Fr3HBrCl (space group C2/m) by r²SCAN+D3(BJ)-ATM → me* 0.44 m0
CsNa2SbSe3S (space group Cm) by SOGGA11 → me* 1.60 m0
CaIO6Tl (space group P312) by PBEsol+D3 → me* 0.37 m0
CaMnO8Se2 (space group C2/m) by r2SCAN meta-GGA → me* 0.53 m0
AgLaSe2 (space group P2/m) by TASK → me* 0.69 m0
LiAgGa2S4 (space group I-42m) by r²SCAN+D3(BJ) → me* 0.26 m0
GaInO6SnSr (space group R3) by SOGGA → me* 0.21 m0
Cl4CsK3 (space group Cmmm) by r²SCAN+D4 → me* 0.44 m0